Calculated properties

r2SCAN on HSE06 geometries gives the Si–Ge complex (Si$_\text{i}$–Ge$_\text{Si}$) in diamond cubic Si (space group No. 227) (charge +1, spin 1/2, about Cs symmetry, nucleus: Si with 4 Si at 2.35 to 2.37 Å, 4.48 Å from the atom with the most spin, mean of 2 alike) (remark: this charge is never the stable one; the isotropic part lacks core polarization) a ²⁹Si a$_{iso}$ of -62.7 MHz and a ²⁹Si dipolar hyperfine coupling T (A∥ = a$_{iso}$ + 2T) of -2.29 MHz. harmonic transition-state theory on rev-vdW-DF2 predicts that the reaction CH2CHCH2* → CH2CCH2* + H* on Ru(0001) (remark: this method missed its lab check on barriers) has a log10 k$_f$(200 °C) in s⁻¹ of 9.6, a log10 k$_f$(300 °C) in s⁻¹ of 10.3, a log10 k$_f$(400 °C) in s⁻¹ of 10.7 and a log10 of the reverse rate constant in s⁻¹ at 300 °C, per site at unit coverages of 8.4. r2SCAN+rVV10//rev-vdW-DF2 gives the dissociation of adsorbed Ir(acac)3 into adsorbed Ir(acac)2 and adsorbed acac on Ir(211) (acac: acetylacetonate) (remark: the same calculation in rev-vdW-DF2 missed its lab check; DFT didn't follow the whole path) an activation barrier relative to the adsorbed reactant of 1.22 eV and an energy of the activated complex relative to the reactant in the gas phase of -2.77 eV. PBE0-D3(BJ) predicts that the gas-phase reaction TaPhF4 → TaF4 + Ph has a R(Ta-C_LG) in the reactant, LG = leaving group of 2.117 Å, a total Mayer-Wiberg bond order to the leaving ligand of 0.91, a relaxed bond force constant k$_{relaxed}$ for the bond that dissociates of 247 N/m, a Bader charge of the leaving ligand in the reactant of -0.35 e and a D$_e$ (frozen fragment geometries) of 394 kJ mol⁻¹. CCSD(T)//ωB97X-D3(BJ) predicts that the gas-phase dissociative ionization e⁻ + Ir(CO)(NH3) → Ir(CO)⁺ + NH3 + 2 e⁻ (remark: not checked against measurements) has a 0 K thermochemical threshold energy of 10.46 eV. r2SCAN+rVV10 gives the reaction O-H* + Mo(C6H6)2 → O-Mo(C6H6)(C6H6·H)* at a full inhibitor layer of acetic acid (bound by AcOH + OH* → C2H3O2* + H2O; 3.4 per nm²) on amorphous SiO$_2$ with 4.1×10¹⁴ OH/cm² (A = 1.45 nm² per cell) (remark: one patch of a glass that a learned potential made; the slab has a lower form) a transition-state Bader charge of the reacting O atom of -1.52 e, a transition-state Bader charge of the reacting H atom of 0.38 e, a transition-state Bader charge of the reacting Mo atom of 1.36 e and a transition-state Bader charge of the reacting C atom of -0.29 e. B2GP-PLYP-D3(BJ)//ωB97X-D3(BJ) gives the gas-phase electron-impact dissociative ionization e + Si$_2$H$_5$ → SiH$_2$⁺ + SiH$_3$ + 2e (remark: not checked against measurements) a 0 K thermochemical threshold energy of 11.37 eV. ωB97M-V//ωB97X-D3(BJ) gives dissociative electron capture by gaseous InH(OH) to give In(OH) + H⁻ (remark: not checked against measurements) a 0 K thermochemical threshold energy of 0.13 eV. rev-vdW-DF2//r2SCAN+rVV10 gives the reaction Hf(acac)2* + 2 F* → Hf vacancy + HfF2(acac)2(g) at a top Hf atom (originally bonded to already come out onto the surface, 6.3 Å from its site, and has 6 F) on fluorinated monoclinic HfO$_2$(-111) surface at a F coverage of 18.3 nm⁻² (on a reconstructed surface, cell area 1.31 nm²) (remark: not checked against measurements; the surface has many rebuilt forms, and lower ones may exist; the surface is metastable, as it has a lower form) a desorption energy of the etching product of 3.24 eV. LAK on r2SCAN geometries gives an O atom (bonded to 2 Ga and 1 Zn; 3.91 Å from the defect) at an O vacancy (charge 0; the missing O was bonded to 1 In and 2 Ga; nearest metals Ga at 1.3 Å, Ga at 1.6 Å, In at 2.2 Å, In at 3.4 Å and Ga at 3.4 Å) in amorphous In-Ga-Zn oxide (In:Ga:Zn = 1:4:1) (remark: such values missed their lab check; a learned potential made the glass; the sign means little, as η is near 1) a C_Q (e²qQ/h) of ¹⁷O of 3.62 MHz. a collision-limit estimate on r2SCAN-D4//PBE0-D3(BJ) predicts that the gas-phase reaction TiCp2(OEt)2 → TiCp2(OEt) + OEt (remark: not checked against measurements) has a common logarithm of an upper bound on the high-pressure-limit rate constant in s⁻¹ at 200 °C of -10.5, a common logarithm of an upper bound on the high-pressure-limit rate constant in s⁻¹ at 300 °C of -5.0 and a common logarithm of an upper bound on the high-pressure-limit rate constant in s⁻¹ at 400 °C of -1.1. PBEsol on r2SCAN+rVV10 geometries predicts that a free-standing HfO$_2$ slab (parent phase: monoclinic P21/c, orientation: (111), cation layers: 5) (1 NH$_3$(ads) per side per cell, cell area 49 Å²) (remark: not checked against measurements) has a specific surface energy (mean of both faces, relative to the crystal and free NH3 at 0 K) of 0.9 J/m², an energy above the monoclinic bulk (space group P21/c), with NH$_3$ referenced to the free molecule at 0 K of 271.6 meV per cation and a reaction energy per NH$_3$ taken up by the bare film (negative if exothermic) of -1.534 eV.